Calculated properties

Crystal, Space group, System, Method, Result
PbGe, #216, "(110) slab, 18.2 Å thick film", DFT (PBE), mean nearest-neighbour (NN) spacing 2.776 Å; film thickness (nucleus to nucleus) 16.56 Å; shortest interatomic contact 2.751 Å
HfZr2N3, #164, "(10-10) slab, 11.2 Å thick film", DFT (PBE), surface energy per unit area 2.4 J m-2